Computed values

Task: estimate the B3LYP-D4/C-PCM result for water-solvated Ge(OSiH3)3-SiH3 (before reaction begins at the bond denoted by the dash).
Answer: Ge(central)–Si(leaving) bond length 2.385 Å

Task: estimate the B3LYP-D4/C-PCM result for the first intermediate in the aqueous cleavage of the Ge-Si bond of GeF3-SiH3 (a cluster model of SiGe) by HF2⁻ (3 further explicit waters, etchant at 1 mol/L, associative path; at this point: adduct).
Answer: Ge(central)–Si(leaving) bond length 2.397 Å

Q: What does B3LYP-D4/C-PCM give for the transition state in the aqueous cleavage of the Ge-Si bond of GeH2(SiH3)-SiH3 (a cluster model of SiGe) by HCl (3 further explicit waters, etchant at 1 mol/L, its parts already together, direct path with no adduct; at this point: Ge-Cl forms, Ge-Si breaks and H transfer)?
A: The Ge(central)–Si(leaving) bond length is 3.259 Å, the magnitude of the unstable-mode frequency is 521 cm^-1, the Ge···Cl distance for the bond being formed is 2.304 Å and the entering group–reaction centre–leaving group angle is 165 °.

Q: What does B3LYP-D4/C-PCM give for the first transition state in the aqueous oxidation of the Ge-Si bond of Ge(SiH3)(OH)2-SiH3 (a cluster model of SiGe) by HO2⁻ (1 further explicit water, etchant at 1 mol/L, multistep oxidation; at this point: Si-O forms)?
A: The Ge(central)–Si(leaving) bond length is 2.399 Å and the magnitude of the unstable-mode frequency is 98 cm^-1.

Task: estimate the B3LYP-D4/C-PCM result for the second transition state (TS2) on the pathway in which OH⁻ attacks GeF3-SiH3 (a cluster representing SiGe) in water and breaks its Ge–Si bond (3 further explicit waters, etchant at 1 mol/L, associative path; at this point: Ge-O forms, Ge-Si breaks and H transfer).
Answer: Ge(central)–Si(leaving) bond length 3.456 Å, magnitude of the unstable-mode frequency 212 cm^-1, Ge···O distance for the bond being formed 1.911 Å and entering group–reaction centre–leaving group angle 64 °

Q: What does B3LYP-D4/C-PCM give for the third transition state in the aqueous oxidation of the Ge-Si bond of Ge(SiH3)(OH)2-SiH3 (a cluster model of SiGe) by H2O2 with HF (3 further explicit waters, etchant at 1 mol/L, its parts already together, multistep oxidation; at this point: Ge-Si breaks and H transfer)?
A: The Ge(central)–Si(leaving) bond length is 2.615 Å and the magnitude of the unstable-mode frequency is 184 cm^-1.

Task: estimate the B3LYP-D4/C-PCM result for the third transition state in the aqueous oxidation of the Ge-Si bond of GeH(GeH3)(SiH3)-SiH3 (a cluster model of SiGe) by HO2⁻ (3 further explicit waters, etchant at 1 mol/L, multistep oxidation; at this point: Ge-O forms and O-O breaks).
Answer: Ge(central)–Si(leaving) bond length 5.212 Å, magnitude of the unstable-mode frequency 432 cm^-1, Ge···O distance for the bond being formed 2.873 Å and entering group–reaction centre–leaving group angle 15 °

Task: estimate the B3LYP-D4/C-PCM result for the intermediate in the aqueous oxidation of the Ge-Si bond of GeH3-SiH3 (a cluster model of SiGe) by HO2⁻ (3 further explicit waters, etchant at 1 mol/L, multistep oxidation; at this point: with the bond whole).
Answer: Ge(central)–Si(leaving) bond length 2.566 Å

Q: What does B3LYP-D4/C-PCM give for the transition state in the aqueous oxidation of the Ge-Si bond of Ge(SiH3)(OH)2-SiH3 (a cluster model of SiGe) by Br2 (3 further explicit waters, etchant at 1 mol/L, one-step oxidation; at this point: Ge-Br forms, Si-Br forms, Ge-Si breaks and Br-Br breaks)?
A: The Ge(central)–Si(leaving) bond length is 2.619 Å, the magnitude of the unstable-mode frequency is 152 cm^-1, the Ge···Br distance for the bond being formed is 2.971 Å and the entering group–reaction centre–leaving group angle is 62 °.

Task: estimate the B3LYP-D4/C-PCM result for the second transition state in the aqueous cleavage of the Ge-Si bond of Ge(SiH3)(OH)2-SiH3 (a cluster model of SiGe) by HO2⁻ (keeping its O-O bond) (3 further explicit waters, etchant at 1 mol/L, associative path; at this point: Ge-Si breaks and H transfer).
Answer: Ge(central)–Si(leaving) bond length 3.693 Å and magnitude of the unstable-mode frequency 899 cm^-1

Q: What does B3LYP-D4/C-PCM give for the first intermediate in the aqueous oxidation of the Ge-Si bond of Ge(SiH3)(OH)2-SiH3 (a cluster model of SiGe) by H2O2 (3 further explicit waters, etchant at 1 mol/L, multistep oxidation; at this point: with the bond whole)?
A: The Ge(central)–Si(leaving) bond length is 2.746 Å.

Task: estimate the B3LYP-D4/C-PCM result for the first transition state in the aqueous oxidation of the Ge-Si bond of Ge(SiH3)3-SiH3 (a cluster model of SiGe) by HO2⁻ (3 further explicit waters, etchant at 1 mol/L, multistep oxidation; at this point: Si-O forms) (remark: the vibrations don't confirm a saddle).
Answer: Ge(central)–Si(leaving) bond length 2.387 Å and magnitude of the unstable-mode frequency 27 cm^-1

Q: What does B3LYP-D4/C-PCM give for TS2 for Ge–Si cleavage in Ge(GeH3)2(OH)-SiH3 (SiGe cluster model) by F⁻ in water (3 further explicit waters, etchant at 1 mol/L, direct path with no adduct; at this point: H transfer)?
A: The Ge(central)–Si(leaving) bond length is 4.118 Å and the magnitude of the unstable-mode frequency is 1111 cm^-1.

Q: What does B3LYP-D4/C-PCM give for the first intermediate in the aqueous oxidation of the Ge-Si bond of Ge(SiH3)2(OH)-SiH3 (a cluster model of SiGe) by H2O2 (3 further explicit waters, etchant at 1 mol/L, multistep oxidation; at this point: with the bond whole)?
A: The Ge(central)–Si(leaving) bond length is 2.936 Å.

Task: estimate the B3LYP-D4/C-PCM result for the fourth intermediate in the aqueous oxidation of the Ge-Si bond of Ge(SiH3)(OH)2-SiH3 (a cluster model of SiGe) by H2O2 with HF (3 further explicit waters, etchant at 1 mol/L, its parts already together, multistep oxidation; at this point: with the bond broken and nothing in its place).
Answer: Ge(central)–Si(leaving) bond length 4.974 Å

Task: estimate the B3LYP-D4/C-PCM result for the third TS in the Ge-Si bond-breaking reaction between HF2⁻(aq) and the SiGe model cluster Ge(OH)3-SiH3 (3 further explicit waters, etchant at 1 mol/L, associative path; at this point: 2 H transfers).
Answer: Ge(central)–Si(leaving) bond length 4.572 Å and magnitude of the unstable-mode frequency 1186 cm^-1

Q: What does B3LYP-D4/C-PCM give for the second transition state in the aqueous oxidation of the Ge-Si bond of Ge(SiH3)(OH)2-SiH3 (a cluster model of SiGe) by H2O2 with NH3 (3 further explicit waters, etchant at 1 mol/L, its parts already together, multistep oxidation; at this point: Ge-Si breaks)?
A: The Ge(central)–Si(leaving) bond length is 2.890 Å and the magnitude of the unstable-mode frequency is 34 cm^-1.

Task: estimate the B3LYP-D4/C-PCM result for the fourth intermediate in the aqueous oxidation of the Ge-Si bond of GeH(OH)2-SiH3 (a cluster model of SiGe) by H2O2 (3 further explicit waters, etchant at 1 mol/L, multistep oxidation; at this point: with the bond broken and nothing in its place).
Answer: Ge(central)–Si(leaving) bond length 5.325 Å

Q: What does B3LYP-D4/C-PCM give for the third transition state in the aqueous oxidation of the Ge-Si bond of Ge(SiH3)F2-SiH3 (a cluster model of SiGe) by peracetic acid (3 further explicit waters, etchant at 1 mol/L, multistep oxidation; at this point: Ge-O forms, O-O breaks and H transfer)?
A: The Ge(central)–Si(leaving) bond length is 3.111 Å, the magnitude of the unstable-mode frequency is 179 cm^-1, the Ge···O distance for the bond being formed is 2.884 Å and the entering group–reaction centre–leaving group angle is 33 °.

Q: What does B3LYP-D4/C-PCM give for the first intermediate in the aqueous oxidation of the Ge-Si bond of Ge(OH)3-SiH3 (a cluster model of SiGe) by H2O2 (3 further explicit waters, etchant at 1 mol/L, multistep oxidation; at this point: with the bond whole)?
A: The Ge(central)–Si(leaving) bond length is 2.432 Å.

Task: estimate the B3LYP-D4/C-PCM result for the third TS in the Ge-Si bond-breaking reaction between OH⁻(aq) and the SiGe model cluster Ge(GeH3)2(OH)-SiH3 (3 further explicit waters, etchant at 1 mol/L, associative path; at this point: H transfer).
Answer: Ge(central)–Si(leaving) bond length 4.119 Å and magnitude of the unstable-mode frequency 1191 cm^-1

Task: estimate the B3LYP-D4/C-PCM result for the fifth intermediate in the aqueous oxidation of the Ge-Si bond of Ge(OH)2F-SiH3 (a cluster model of SiGe) by HO2⁻ (3 further explicit waters, etchant at 1 mol/L, multistep oxidation; at this point: with the bond broken and nothing in its place).
Answer: Ge(central)–Si(leaving) bond length 4.359 Å

Q: What does B3LYP-D4/C-PCM give for the transition state in the aqueous cleavage of the Ge-Si bond of Ge(SiH3)2F-SiH3 (a cluster model of SiGe) by F⁻ (3 further explicit waters, etchant at 1 mol/L, direct path with no adduct; at this point: Ge-F forms, Ge-O forms, Ge-Si breaks and H transfer)?
A: The Ge(central)–Si(leaving) bond length is 4.064 Å and the magnitude of the unstable-mode frequency is 1067 cm^-1.

Task: estimate the B3LYP-D4/C-PCM result for the second transition state (TS2) on the pathway in which HF2⁻ attacks Ge(SiH3)(OH)2-SiH3 (a cluster representing SiGe) in water and breaks its Ge–Si bond (no further explicit waters, etchant at 1 mol/L, associative path; at this point: Ge-Si breaks).
Answer: Ge(central)–Si(leaving) bond length 3.766 Å and magnitude of the unstable-mode frequency 39 cm^-1